Calculated properties

At the r²SCAN+rVV10 level, wurtzite Al₀.₆₇Sc₀.₃₃N containing 16.7 at.% lanthanum relative to total cations ((0001) film, +1% biaxial strain, one Al₂₄Sc₁₆La₈N₄₈ SQS, lowest-barrier unconstrained switching path found, 48 f.u.) (remark: not checked against measurements) shows a switching barrier of 29.7 meV per formula unit. According to r²SCAN+rVV10, the reaction SiMe3(NHSiMe3) → hmds* + H* (by N-H scission; SiMe3(NHSiMe3) = hexamethyldisilazane) on clean Mo(110) (1.12 nm² periodic slab model) has a Bader charge of the reacting N atom at the transition state of -2.00 e and a Bader charge of the reacting H atom at the transition state of -0.04 e. According to optB88-vdW//rev-vdW-DF2, the reaction CH3CHC(O)CHCCHC* → CH2CHC(O)CHCCHC* + H* on Ru(0001) (remark: the same calculation in rev-vdW-DF2 missed its lab check) has an activation barrier from the adsorbed reactant of 0.42 eV. At the HSE06 hybrid DFT level, a vacancy of Si next to interstitial O in beta-Si3N4 (P63/m) (charge +3, spin 1/2, about C1 symmetry, nucleus: Si with 4 N at 1.71 to 1.89 Å, 2.91 Å from the atom with the most spin) shows a net spin on the atom (in its Voronoi cell) of 0.011 electrons, a net s spin on the atom (in its PAW sphere) of 0.001 electrons, a net p spin on the atom (in its PAW sphere) of 0.003 electrons and a net d spin on the atom (in its PAW sphere) of 0.003 electrons. At the HSE06 hybrid DFT level, substitutional defect In_Si in an unsupported MoSi₂N₄ sheet one monolayer thick shows a most stable charge with Fermi level in mid gap of -1 e, a highest stable charge of 0.00 e and a lowest stable charge of -1 e. According to PBE0-D3(BJ)//ωB97X-D3(BJ), dissociative ionization of gaseous WF(NH₂) by electron impact to give WF + NH₂⁺ + 2 e⁻ (remark: not checked against measurements; a ground state's spin is unsure) has a thermochemical threshold energy at 0 K of 15.27 eV. At the ωB97M-V//PBE0-D3(BJ) level, the gas-phase reaction GaMe(NMe2)2 → GaMe(NMe2) + NMe2 (remark: not checked against measurements) shows a bond dissociation enthalpy at 298 K of 311.8 kJ/mol, a Gibbs energy of reaction at 298 K and 1 bar of 257 kJ/mol, a Gibbs energy of reaction at 500 K and 1 bar of 219 kJ/mol and a Gibbs energy of reaction at 700 K and 1 bar of 181 kJ/mol. According to RPBE//r²SCAN+rVV10, the reaction H(surface) + 1/2 I2(g) → I(surface) + 1/2 H2(g) on Si(111), with one H on each top Si atom, after replacing 5.2 H per nm² by I (1.15 nm² cell) (remark: r2SCAN+rVV10 missed its lab check on metals) has a mean reaction energy (from zero up to this coverage) of -0.46 eV.